{"compound": "orthorhombic Nb₃Ru₅Ni₄", "space_group": "Pmmm", "system": "-3% (100) biaxial strain", "method": "HISS", "atomic volume [A^3/atom]": 13}
{"compound": "LiAg2Cl3", "space_group": "Cmmm", "method": "MACE-MPA-0+D3(BJ) (machine-learned potential)", "Γ-point frequency of the computational cell's topmost phonon branch [cm^-1]": 218.1, "energy relative to the ordered I4/mmm structure [meV per atom]": -0.592}
{"compound": "CaRuPb2O6", "space_group": "R-3", "system": "R-3 order with 57% unlike pairs", "method": "DFT-PBEsol", "magnetic moment per atom [Bohr magnetons per atom]": 0.1}
{"compound": "orthorhombic HfTi₃O₈", "space_group": "C222", "method": "WC", "remark": "doubtful", "harmonic mean of the directional hole effective masses [m0]": 2.481}